r²SCAN shifted to the HSE06 gap run on K2MgH2F2 in I4/mmm finished: refractive index perpendicular to the c axis at 589 nm = 1.57, refractive index at 589 nm for light polarized along c = 1.52
r²SCAN+U shifted to the HSE06 gap run on Co7O2(AsO6)(AsO4) in Imma finished: index of refraction along a at a wavelength of 589 nm = 2.05, refractive index along the b axis at 589 nm = 2.07, refractive index at 589 nm for light polarized along c = 2.03
r²SCAN+rVV10 shifted to the HSE06 gap run on triclinic C5H7N3O4 in P-1 finished: principal refractive index at 589 nm (42° from b) = 1.44, index of refraction at 589 nm along a principal axis tilted 36° from a = 1.83, refractive index at 589 nm at 22° to the c axis = 1.85
r²SCAN+rVV10 shifted to the HSE06 gap run on monoclinic RbUSe2F in P2_1/m finished: index of refraction at 589 nm along a principal axis tilted 11° from a = 1.96, refractive index at 589 nm at 27° to the c axis = 2.19, refractive index along the b axis at 589 nm = 2.52
r²SCAN shifted to the HSE06 gap + SOC run on orthorhombic Cs4Hg2PbSn in Amm2 finished: index of refraction along a at a wavelength of 589 nm = 3.23, refractive index along the b axis at 589 nm = 2.52, refractive index at 589 nm for light polarized along c = 3.86
r²SCAN+rVV10 shifted to the HSE06 gap run on monoclinic Rb3Ca2USe6 in C2/m finished: RI (λ = 589 nm, ⊥ ab plane) = 2.27, principal refractive index at 589 nm (6° from b) = 2.39, index of refraction at 589 nm along a principal axis tilted 6° from a = 2.40
r²SCAN+rVV10 shifted to the HSE06 gap run on orthorhombic KLi2Bi in Pmmn finished: index of refraction along a at a wavelength of 589 nm = 3.20, refractive index along the b axis at 589 nm = 3.21, refractive index at 589 nm for light polarized along c = 3.56
r²SCAN shifted to the HSE06 gap run on BaMnH9 in P63/mmc finished: refractive index perpendicular to the c axis at 589 nm = 1.99, refractive index at 589 nm for light polarized along c = 2.05
r²SCAN shifted to the HSE06 gap + SOC run on Bi3InSe6 in R3m finished: refractive index perpendicular to the c axis at 589 nm = 5.13, refractive index at 589 nm for light polarized along c = 5.24
r²SCAN+rVV10 shifted to the HSE06 gap run on RaThBi2 in R-3m finished: refractive index perpendicular to the c axis at 589 nm = 3.72, refractive index at 589 nm for light polarized along c = 3.29
r²SCAN+U+rVV10 shifted to the HSE06 gap run on β-K2SO4-type Rb2CoCl4 finished: index of refraction along a at a wavelength of 589 nm = 1.67, refractive index along the b axis at 589 nm = 1.65, refractive index at 589 nm for light polarized along c = 1.65
r²SCAN+rVV10 shifted to the HSE06 gap run on triclinic C26H24N2NiO2S4 in P-1 finished: principal refractive index at 589 nm (31° from b) = 1.72, refractive index at 589 nm at 25° to the c axis = 1.85, index of refraction at 589 nm along a principal axis tilted 39° from a = 2.09
r²SCAN+rVV10 shifted to the HSE06 gap run on rhombohedral KNa2LaBr6 in R3 finished: refractive index perpendicular to the c axis at 589 nm = 1.72, refractive index at 589 nm for light polarized along c = 1.71
r²SCAN shifted to the HSE06 gap run on alpha-Bi(SeO3)Cl finished: index of refraction along a at a wavelength of 589 nm = 2.05, refractive index along the b axis at 589 nm = 2.15, refractive index at 589 nm for light polarized along c = 2.07
r²SCAN+U shifted to the HSE06 gap run on triclinic RbKCrO3 in P-1 finished: principal refractive index at 589 nm (26° from b) = 1.76, refractive index at 589 nm at 39° to the c axis = 1.90, index of refraction at 589 nm along a principal axis tilted 32° from a = 1.92
r²SCAN shifted to the HSE06 gap + SOC run on monoclinic Na3AcBi2Se6 in C2/m finished: refractive index at 589 nm approximately along c* = 3.49, refractive index along the b axis at 589 nm = 4.03, index of refraction at 589 nm along a principal axis tilted 3° from a = 4.04
r²SCAN shifted to the HSE06 gap run on Sr2Cu(SeO3)2Cl2 in P21/c finished: RI (λ = 589 nm, ⊥ ab plane) = 1.79, refractive index along the b axis at 589 nm = 1.84, index of refraction along a at a wavelength of 589 nm = 1.90
r²SCAN shifted to the HSE06 gap run on triclinic K2ZnCr4O14·2H2O in P-1 finished: index of refraction at 589 nm along a principal axis tilted 38° from a = 1.94, principal refractive index at 589 nm (7° from b) = 2.00, refractive index at 589 nm at 25° to the c axis = 2.05
r²SCAN shifted to the HSE06 gap run on hexagonal Ba2Mg2GeSi in P-6m2 finished: refractive index perpendicular to the c axis at 589 nm = 3.30, refractive index at 589 nm for light polarized along c = 2.99
r²SCAN+rVV10 shifted to the HSE06 gap run on monoclinic CdOsBr6 in C2/m finished: n(589 nm, E nearly ⊥ ac) = 2.34, index of refraction at 589 nm along a principal axis tilted 54° from a = 2.66, refractive index at 589 nm at 33° to the c axis = 3.30
r²SCAN shifted to the HSE06 gap + SOC run on MgUB2O7 in Pbcm finished: index of refraction along a at a wavelength of 589 nm = 1.75, refractive index along the b axis at 589 nm = 1.73, refractive index at 589 nm for light polarized along c = 1.77
r²SCAN+rVV10 shifted to the HSE06 gap run on monoclinic C10H16AgF6N4P in C2/c finished: refractive index at 589 nm at 7° to the c axis = 1.62, refractive index at 589 nm for light polarized almost perpendicular to the bc plane = 1.71, refractive index along the b axis at 589 nm = 1.72
r²SCAN shifted to the HSE06 gap run on monoclinic Li4PtSiO6 in C2 finished: RI (λ = 589 nm, ⊥ ab plane) = 1.93, refractive index along the b axis at 589 nm = 2.12, index of refraction along a at a wavelength of 589 nm = 2.13
r²SCAN+U shifted to the HSE06 gap run on orthorhombic Li5CrCl8 in Cmmm finished: index of refraction along a at a wavelength of 589 nm = 1.79, refractive index along the b axis at 589 nm = 1.79, refractive index at 589 nm for light polarized along c = 1.80